Task: estimate the DFT-HSE06 result for Y<sub>5</sub>Si<sub>2</sub>O<sub>12</sub> (space group C2/m, #12).
Answer: N(E) within ~0.4 eV of E<sub>F</sub> 0.356 states/eV per atom

Q: What does N12 give for CsRbPdH<sub>4</sub> (space group Pmmm, #47)?
A: The minimum optical phonon frequency ω<sub>min</sub> at the Γ point (imaginary modes negative) is 38.96 cm⁻¹, the average electronic part of the relative permittivity is 2.992 and the orientationally averaged refractive index in the long-wavelength limit is 1.730.